DFT results

When Lu2ZnS4 (P-3m1) is calculated with r2SCAN+rVV10, the formation energy per atom is -1.92 eV/atom.
When PbCu2O2 (C2/c, monoclinic) is calculated with r2SCAN+U, the formation energy per atom is -0.87 eV/atom.
When Rb4Cu2HgO4 (Pmna) is calculated with r2SCAN+U, the formation energy per atom is -1.11 eV/atom.
When Sr2RuC18H18Br6 (P-3) is calculated with r2SCAN+rVV10, the formation energy per atom is -0.41 eV/atom.
We ran r2SCAN on ThSi2-type BaGe2 (I41/amd, tetragonal) and found that its formation energy per atom is -0.58 eV/atom.
When Ag4Pd4Au2Po4Te7 (R-3m) is calculated with r2SCAN+rVV10, the formation energy per atom is -0.13 eV/atom.
When BaTa2Si4O14 (Pc, monoclinic) is calculated with r2SCAN, the formation energy per atom is -3.13 eV/atom.
When HgNpO4 (Cmmm, orthorhombic) is calculated with r2SCAN+U, the formation energy per atom is -2.07 eV/atom.
When In5AsSe6 (C2, monoclinic) is calculated with r2SCAN+rVV10, the formation energy per atom is -0.61 eV/atom.
When TlTiS2 (P63/mmc, hexagonal) is calculated with r2SCAN, the formation energy per atom is -1.20 eV/atom.
We ran HSE06 on BiMgSiBO6 (P21/c, monoclinic) and found that its formation energy per atom is -2.34 eV/atom.
We ran r2SCAN+rVV10 on Sb3O5F4 (C2/c) and found that its formation energy per atom is -1.79 eV/atom.